First-principles data

Task: estimate the r2SCAN with HSE06 band edges result for N on O's site in InGaO3 (R-3) (remark: further charges may be stable).
Answer: zero phonon line (hole capture at charge -1) 2.25 eV, relaxation energy (hole capture at charge -1) 0.91 eV, mean phonon energy (hole capture at charge -1) 49 meV, lower bound on the Huang Rhys factor (hole capture at charge -1) 18.6, classical barrier to nonradiative capture (hole capture at charge -1) 0.50 eV and emission peak if radiative (hole capture at charge -1) 1.35 eV

Q: What does r2SCAN+rVV10 with HSE06 band edges give for interstitial H in Ga2SbAs (I-42d)?
A: The zero phonon line (hole capture at charge 0) is 0.88 eV, the relaxation energy (hole capture at charge 0) is 0.33 eV, the mean phonon energy (hole capture at charge 0) is 124 meV, the classical barrier to nonradiative capture (hole capture at charge 0) is 0.23 eV, the emission peak if radiative (hole capture at charge 0) is 0.55 eV and the emission width at 300 K (hole capture at charge 0) is 0.48 eV.